Computed values

At the SOGGA level, orthorhombic Nb8InHgAl2C4 (#44) shows a calculated energy gap of 0.00 eV. At the DFT-r2SCAN level, the (010) facet of orthorhombic HfAu5 (#65) (18.1-Å-thick slab) shows a calculated energy gap of 0.00 eV. At the HISS level, the (110) facet of tetragonal Ti5Te4 (#87) (7.1-Å-thick slab) shows a calculated energy gap of 0.00 eV. According to DFT-HSE06, the (11-20) facet of trigonal ScHfN (#156) (6.4-Å-thick slab) has a calculated energy gap of 0.00 eV.